DFT results

| formula | system | method | remark | result |
|---|---|---|---|---|
| amorphous InGaZnO4 | H atom (neighbours Zn at 1.59 Å (which has 4 O), In at 2.15 Å (4 O); nearest O at 2.61 and 2.62 Å) at interstitial H (charge -1; as H on metal; nearest metals Zn at 1.6 Å, In at 2.1 Å, Zn at 2.8 Å, In at 3.0 Å and Ga at 3.3 Å) | r²SCAN | such values missed their lab check, which had only other elements; a learned potential made the glass; usually not the lowest form at this charge | ²H quadrupole coupling C_Q (eQV_zz/h) 0.066 MHz; asymmetry parameter of the nuclear quadrupole interaction 0.17 |
| gaseous In(allyl)Me | name: (allyl)(methyl)indium | binary-encounter-Bethe (BEB) theory on Hartree-Fock orbitals with an ωB97M-V threshold | not checked against measurements | total electron impact ionisation cross-section at 50 eV 14.5 Å²; total electron impact ionisation cross-section at 70 eV 15.1 Å²; total electron impact ionisation cross-section at 100 eV 14.6 Å²; total electron impact ionisation cross-section at 200 eV 11.6 Å²; total electron impact ionisation cross-section at 500 eV 6.87 Å²; total electron impact ionisation cross-section at 1000 eV 4.20 Å² |
| 4-atom bismuth nucleus on the clean α-Al2O3(0001) surface | most favorable stacked or standing-up configuration | r²SCAN+rVV10 | - | minimum Bi–Bi distance within the cluster 2.98 Å; min. distance to a surface oxygen atom 2.97 Å; total Bader charge of the cluster 0.18 e; Hirshfeld net spin population N↑ − N↓ of the cluster 0.0 Bohr magnetons; adhesion energy from a single-point free-cluster reference at the supported geometry (positive if bound) 1.29 eV |
| SiH2F2_ads on molybdenum (110) | - | optB88-vdW//rev-vdW-DF2 | the same calculation in rev-vdW-DF2 missed its lab check; some starts fell apart, so it may be short-lived | adsorption energy E_ads (negative = bound) -1.97 eV; E_form (ref. HF(g), SiH4(g), H2(g)) -4.56 eV |